Task: estimate the GGA-PBE result for PrB12 (Fm-3m).
Answer: D_calc 4.10 g/cm³, signed distance to the hull of all other phases (positive above) 70 meV atom⁻¹ and DOS at EF 0.08 per eV per atom

Q: What does r²SCAN give for Mn2Cu2K3F12 (C2/m)?
A: The D_calc is 3.70 g/cm³, the cohesive energy per atom is 4.10 eV atom⁻¹ and the DOS at EF is 0.086 per eV per atom.

Q: What does GGA-PBEsol give for MoHgLiO4 (P-1)?
A: The D_calc is 5.80 g/cm³.

Q: What does r²SCAN give for Ba3BiGaO3 (P63/m)?
A: The D_calc is 6.11 g/cm³ and the cohesive energy per atom is 4.62 eV atom⁻¹.

Q: What does r²SCAN give for ZnRh2Fe (P4/mmm)?
A: The D_calc is 10.25 g/cm³, the signed distance to the hull of all other phases (positive above) is 43 meV atom⁻¹, the cohesive energy per atom is 4.61 eV atom⁻¹ and the DOS at EF is 0.35 per eV per atom.

Q: What does r2SCAN+rVV10 give for Zn3CuRb2Sb4 (P42/mcm)?
A: The D_calc is 5.60 g/cm³, the signed distance to the hull of all other phases (positive above) is 41 meV atom⁻¹, the cohesive energy per atom is 2.48 eV atom⁻¹ and the DOS at EF is 0.21 per eV per atom.

Experiment gives B4C (R-3m) a density of 2.5 g/cm³ (bulk ceramic) and a cohesive energy of 3020 kJ/mol.
Task: estimate the GGA-PBE result for B4C (Cm).
Answer: D_calc 2.53 g/cm³, signed distance to the hull of all other phases (positive above) -35 meV atom⁻¹ and cohesive energy per atom 6.67 eV atom⁻¹

Q: What does r²SCAN give for NaSbF6 (R-3)?
A: The D_calc is 3.54 g/cm³, the signed distance to the hull of all other phases (positive above) is -193 meV atom⁻¹ and the cohesive energy per atom is 3.84 eV atom⁻¹.

Q: What does GGA-PBE give for K5Cs5Te2Se3 (R3m)?
A: The D_calc is 3.07 g/cm³, the signed distance to the hull of all other phases (positive above) is 38 meV atom⁻¹ and the cohesive energy per atom is 2.42 eV atom⁻¹.

Task: estimate the r²SCAN result for Fe2Na4O5 (P-1).
Answer: D_calc 3.02 g/cm³, signed distance to the hull of all other phases (positive above) 64 meV atom⁻¹ and cohesive energy per atom 4.18 eV atom⁻¹

Task: estimate the r2SCAN+U result for MoCrLaO6 (C2/m).
Answer: D_calc 5.54 g/cm³ and signed distance to the hull of all other phases (positive above) 34 meV atom⁻¹

Q: What does r2SCAN+rVV10 give for NbTaS (P4/nmm)?
A: The D_calc is 10.03 g/cm³, the signed distance to the hull of all other phases (positive above) is 4 meV atom⁻¹, the cohesive energy per atom is 6.85 eV atom⁻¹ and the DOS at EF is 0.59 per eV per atom.

Task: estimate the r²SCAN result for In3CuP2Te2 (P-4m2).
Answer: D_calc 5.39 g/cm³, signed distance to the hull of all other phases (positive above) 12 meV atom⁻¹ and cohesive energy per atom 3.16 eV atom⁻¹

Task: estimate the GGA-PBE result for TiB4F3 (P4/mmm).
Answer: D_calc 2.67 g/cm³, signed distance to the hull of all other phases (positive above) 1503 meV atom⁻¹, cohesive energy per atom 4.52 eV atom⁻¹ and DOS at EF 0.57 per eV per atom

Task: estimate the r²SCAN result for Ta5C2PS2 (P3m1).
Answer: D_calc 10.98 g/cm³, signed distance to the hull of all other phases (positive above) 22 meV atom⁻¹, cohesive energy per atom 7.36 eV atom⁻¹ and DOS at EF 0.22 per eV per atom

In experiments on GeO2 (P42/mnm), the density is 6.24 g/cm³ (tetragonal) and the cohesive energy is 4.928 eV per atom (rutile).
Task: estimate the r²SCAN result for tetragonal GeO2.
Answer: D_calc 6.22 g/cm³, signed distance to the hull of all other phases (positive above) -472 meV atom⁻¹ and cohesive energy per atom 5.00 eV atom⁻¹